Simulation summary

Formula	Symmetry	Case	Method	Remark	Density of states N(E) averaged over approximately EF ± 0.2 eV [states/eV per atom]
PbPdCo2O4	P2/m	+1.5% uniaxial strain along [010]	PBEsol	doubtful	0.308